DFT results

Ga4SbAs3 (space group P-43m), neutral Sb vacancy, 32-atom cell by PBE -> average outward breathing displacement of the defect's nearest neighbours -0.327 Å, maximum displacement of a host atom from its unrelaxed position 0.327 Å